Computed values

Within r2SCAN+rVV10 with HSE06 band edges, cubic Si (100) on a rhombohedral CaPtF6 (11-20) substrate is found to have a valence offset (film less substrate) of 3.47 eV and a conduction offset (film less substrate) of -0.0605 eV.
perovskite CaSnO3 (010) on a tetragonal AlInAs2 (100) [zincblende (110)] substrate, coincidence cell 3 was studied in r2SCAN+rVV10 with HSE06 band edges, where its valence offset (film less substrate) equals -2.97 eV and its conduction offset (film less substrate) equals -0.157 eV.
Within r2SCAN+rVV10, Pm-3m ScPt(110) on Fm-3m SrS(100) is found to have a shortest distance across of 2.74 Å and an interface dipole of 1.36 eV.
the cubic Ca (110)/α-CdP2 (100) interface was studied in r2SCAN+rVV10, where its shortest distance across equals 2.76 Å and its interface dipole equals -0.475 eV.